Simulation summary

compound & system & functional & remark & harmonic wavenumber (intensity-weighted mean) [cm-1] & harmonic wavenumber with D in place of H [cm-1] \\
\hline
amorphous SiO₂ with a surface OH density of 4.1 nm⁻² & band of the rock of CH3 bonded to Si (mixed with the antisymmetric Si-C stretch of CH3 bonded to Si; the 2nd highest in wavenumber of 3 such; 2 modes per cell) at the reacting site after the step O-H* + SiMe3Cl → O-SiMe3* + HCl, 1.5 nm² cell & r2SCAN+rVV10 & such values missed their lab check in r2SCAN+rVV10; one small patch, and a learned potential made the glass; the product may have lower forms & 763 & 619 \\